Calculated properties

| Formula | Case | Functional | Remark | Intrinsic coercive field from the maximum slope of the switching path, forward [MV/cm] | Homogeneous-switching coercive field from the path's steepest slope, backward [MV/cm] |
|---|---|---|---|---|---|
| polar orthorhombic HfO2 (space group 29) with cation-site Y at 6.25% and compensating O vacancies on 1.56% of the O sublattice | (111) film at +3% biaxial strain, one quasi-random Hf30Y2O63 cell, uniform polarization reversal through the tetragonal structure | r2SCAN+rVV10 | this method missed its lab check; the tetragonal structure is no minimum here, so the path may pass by others; real films switch at far lower fields | 14.3 | 5.1 |
| La/F co-substituted polar orthorhombic Hf0.5Zr0.5O2, La at 3.12% of the cation sublattice and F at 1.56% of the anion sublattice | stress-free, one quasi-random Zr16Hf15LaO63F cell, uniform polarization reversal with the polar and spacer layers swapping roles | r2SCAN+rVV10 | this method missed its lab check; another path to the same state is lower; real films switch at far lower fields | 15.2 | 13.1 |
| polar orthorhombic HfO2 (space group 29) with cation-site Gd at 6.25% and compensating O vacancies on 1.56% of the O sublattice | (001) film at +1% biaxial strain, one quasi-random Hf30Gd2O63 cell, uniform polarization reversal through the tetragonal structure | r2SCAN+rVV10 | this method missed its lab check; the tetragonal structure is no minimum here, so the path may pass by others; real films switch at far lower fields | 14.1 | 12.2 |
| wurtzite GaN with Be on 8.33% of the cation sites and Si on 8.33% of the cation sites | stress-free, one quasi-random Ga40Be4Si4N48 cell, uniform polarization reversal through the layered hexagonal structure | DFT (PBEsol) | the same calculation in r2SCAN+rVV10 missed its lab check; real films switch at far lower fields | 36.3 | 36.0 |
| ZrO2 (Pca2₁) | (011) film at -2% biaxial strain, uniform polarization reversal through the tetragonal structure | DFT-LDA | the same calculation in r2SCAN+rVV10 missed its lab check; real films switch at far lower fields | 9.7 | 9.6 |
| polar orthorhombic Hf0.5Zr0.5O2 (space group 29) with cation-site Lu at 6.25% and compensating O vacancies on 1.56% of the O sublattice | (111) film at -2% biaxial strain, one quasi-random Hf15Zr15Lu2O63 cell, uniform polarization reversal through the tetragonal structure | DFT (PBEsol) | the same calculation in r2SCAN+rVV10 missed its lab check; real films switch at far lower fields | 9.0 | 8.4 |
| polar orthorhombic ZrO2 (space group 29) with cation-site Er at 6.25% and compensating O vacancies on 1.56% of the O sublattice | (001) film at 0% biaxial strain, one quasi-random Zr30Er2O63 cell, uniform polarization reversal with the polar and spacer layers swapping roles | DFT-LDA | the same calculation in r2SCAN+rVV10 missed its lab check; real films switch at far lower fields | 7.0 | 5.2 |